LiZrRuBi [F-43m, cubic] by MN12-SX → calculated minimum vertical band gap 1.665 eV
Sb3Se2 [R-3m, rhombohedral], lattice fixed to that of Sb3Te2 by PBEsol → density of states within about 0.2 eV of the Fermi energy 0.681 states/eV per atom